First-principles data

hybrid DFT (HSE06) run on Ca(H2SO4)2(HSO4)2 (space group P-1), (001) surface plane, terminated by HO over O, from the bulk band edges finished: VBM depth below vacuum = 9.39 eV
r2SCAN+rVV10 run on anti-Ruddlesden–Popper Ca4Bi2O, (001) surface plane, terminated by Ca over Bi finished: vertical relaxation of surface calcium (negative towards the centre of the slab) = -0.10 Å